Simulation summary

Calculations on a Si dangling bond (backed by two C and one N) with P substituted for the Si, near the interface of nitrided SiO2 on 4H-SiC(11-20) (0.7 Å on the 4H-SiC side of interface 2) with TASK (remark: one site in one model; shallow levels aren't counted) yield a q(E_F = E_VBM), 4H-SiC of 1 e and a stable charge state at the CBM of 4H-SiC of 0.00 e.